Computed values

regular Si atom (as a self-trapping site) near the interface of HfO2/SiO2 on Si(001) (model 2), 2.3 Å into the amorphous SiO2 from interface 3, the second interface of SiO2 with HfO2, at a site bonded to 4 O, Fermi level at the VBM of Si by HSE06 (remark: one site in one model; not checked against measurements) → formation energy from the neutral site as built (charge 0) 0.00 eV
regular Si atom (as a self-trapping site) near the interface of SiO2 on the polar faces of 4H-SiC, 5.3 Å into the amorphous SiO2 from interface 2, the C face, (000-1), of 4H-SiC against SiO2, at a site bonded to 4 O, Fermi level at the VBM of 4H-SiC by HSE06 (remark: one site in one model; not checked against measurements) → formation energy from the neutral site as built (charge 0) 0.00 eV